Calculated properties

DFT-PBE gives MgZnSe2 [P3m1] (remark: without LO-TO splitting) a highest phonon wavenumber at q = 0 (without LO–TO splitting) of 281 cm-1.